DFT results

Y-doped orthorhombic Pbcn HfO2 with 6.25% of cation sites doped and charge-compensating O vacancies on 1.56% of O sites, coherent with the (001) plane of the polar phase at -3% biaxial strain, in its own most stable orientation, one SQS supercell (Hf30Y2O63); r²SCAN+rVV10 (remark: not checked against measurements); relative energy (polar Pca2_1 film = 0) 26.0 meV per formula unit
O-deficient t-Hf0.5Zr0.5O2 (P42/nmc) with 1.56% of O sites vacant and uncompensated, coherent with the (111) plane of the polar phase at 0% biaxial strain, in its own most stable orientation, one SQS supercell (Hf16Zr16O63); r²SCAN+rVV10 (remark: this method missed its lab check); relative energy (polar Pca2_1 film = 0) 52.1 meV per formula unit
orthorhombic antipolar Hf0.5Zr0.5O2 (space group No. 61, Pbca) containing cerium on 12.5% of its cation sites, coherent with the (001) plane of the polar phase at +2% biaxial strain, in its own most stable orientation, one SQS supercell (Hf14Zr14Ce4O64); r²SCAN+rVV10 (remark: not checked against measurements); relative energy (polar Pca2_1 film = 0) -12.3 meV per formula unit
orthorhombic antipolar ZrO2 (space group No. 61, Pbca) containing lanthanum on 6.25% of its cation sites and charge-balancing oxygen vacancies on 1.56% of its O sites, coherent with the (111) plane of the polar phase at -1% biaxial strain, in its own most stable orientation, one SQS supercell (Zr30La2O63); r2SCAN (remark: not checked against measurements); relative energy (polar Pca2_1 film = 0) -2.0 meV per formula unit
orthorhombic antipolar ZrO2 (space group No. 61, Pbca) containing lutetium on 6.25% of its cation sites and charge-balancing oxygen vacancies on 1.56% of its O sites, coherent with the (001) plane of the polar phase at 0% biaxial strain, in its own most stable orientation, one SQS supercell (Zr30Lu2O63); r2SCAN (remark: not checked against measurements); relative energy (polar Pca2_1 film = 0) -4.4 meV per formula unit
polar Pca2₁ HfO2 containing Nd on 6.25% of cation sites together with compensating O-site vacancies on 1.56% of O sites, coherent with the (001) plane of the polar phase at 0% biaxial strain, in its own most stable orientation, one SQS supercell (Hf30Nd2O63); r2SCAN (remark: not checked against measurements); relative energy (polar Pca2_1 film = 0) 0.0 meV per formula unit
polar Pca2₁ HfO2 containing Y on 12.5% of cation sites together with compensating O-site vacancies on 3.12% of O sites, coherent with the (001) plane of the polar phase at 0% biaxial strain, in its own most stable orientation, one SQS supercell (Hf28Y4O62); LDA (remark: not checked against measurements); relative energy (polar Pca2_1 film = 0) 0.0 meV per formula unit
charge-compensated Sc-doped tetragonal ZrO2 (P42/nmc) with Sc on 12.5% of cation sites and vacancies on 3.12% of O sites, coherent with the (001) plane of the polar phase at 0% biaxial strain, in its own most stable orientation, one SQS supercell (Zr28Sc4O62); PBEsol (remark: the same calculation in r2SCAN+rVV10 missed its lab check); relative energy (polar Pca2_1 film = 0) -5.4 meV per formula unit